DFT results

* N diffusion along the Σ7 (21-30)[0001] symmetric tilt grain boundary in hcp Ru: PBEsol (remark: the same calculation in r2SCAN missed its lab check) interstitial N migration energy along [0001] 0.63 eV, interstitial N migration energy along [4-510] 1.94 eV
* N diffusion along the Σ7 (321)[-111] symmetric tilt grain boundary in bcc Ta: r2SCAN (remark: this method missed its lab check) interstitial N migration energy along [-111] 1.36 eV, interstitial N migration energy along [1-45] 2.14 eV